crystal	space group	case	method	remark	result	experiment
thallium bismuth sulfide TlBiS2	R-3m	-	r2SCAN	-	energy change ΔE on losing sulfur as a solid 0.84 eV per S atom; relative mass loss Δm/m0 for the first S removal step 5.0 %	-
technetium iron silicide Tc2FeSi	Fm-3m	-	r2SCAN	-	maximum local magnetic moment 2.64 μ_B; μ_0M_s 0.00 T; absolute spin polarisation at the Fermi level 0.00 %; ferromagnetic stabilization energy relative to the lowest competing magnetic order -17 meV per magnetic atom	-
calcium nitride Ca3N2	C2/m	(100) surface plane	r2SCAN	-	surface energy σ 0.77 J m⁻²	-
stannite Cu2HgSnTe4	-	-	r2SCAN+rVV10	-	V/N 29.8 Å3/atom	-
orthorhombic Ca3Mn2O7	Cmc21	-	r2SCAN+U	-	magnetization M 0.00 Bohr magnetons per atom	-
MnCu2Ag intermetallic	Fm-3m	u: 6.0, double counting: fixed, bands: r2scan, kelvin: 600	r2SCAN+DMFT at 600 K with U = 6 eV and a fixed double counting, paramagnetic	-	PM-state E_gap (DMFT) 0.0 eV; max. long-lived local moment mz (DMFT, PM phase) 3.62 μ_B; largest instantaneous local magnetic moment along one axis from DMFT 3.73 μ_B	-
titanium selenide TiSe	Pnma	-	r2SCAN	-	volumetric mass density 5.98 g/cm³; formation energy with respect to competing phases 13 meV/atom; E_coh 4.87 eV atom⁻¹; density of states at the Fermi level 0.24 per eV per atom	-
lithium beryllium fluoride Li4BeF6	Cc	-	r2SCAN	-	bulk elastic modulus 39 GPa	-
Bi	Im-3m	-	r2SCAN	-	shear elastic modulus 16 GPa; tensile modulus 44 GPa	Bi (R-3m): shear modulus 11.8 GPa (291 K), Young's modulus 31.7 GPa (in tension)
nickel oxide Ni7O8	Fm-3m	-	r2SCAN+U	-	volumetric mass density 6.27 g/cm³; formation energy with respect to competing phases -15 meV/atom	-
Y4BiTe3	I4/mmm	(001) surface	r2SCAN+rVV10	-	surface energy σ 0.56 J m⁻²	-
Hf5CuSn3 intermetallic	P63/mcm	(11-22) surface plane	r2SCAN	-	surface energy σ 1.64 J m⁻²	-
Ca5P8	C2/m	(131) surface	r2SCAN+rVV10	-	valence band maximum below the vacuum level 4.40 eV	-
CsTlSe2	C2/c	-	r2SCAN	-	volumetric mass density 5.20 g/cm³; E_coh 2.75 eV atom⁻¹	-
rubidium lithium molybdenum oxide RbLiMoO4	P63	(0001) surface plane	r2SCAN	may be polar	surface energy σ 0.49 J m⁻²	-
BaYCuFeO5	P4mm	-	r2SCAN	-	volumetric mass density 6.14 g/cm³; formation energy with respect to competing phases -7 meV/atom; E_coh 5.65 eV atom⁻¹	-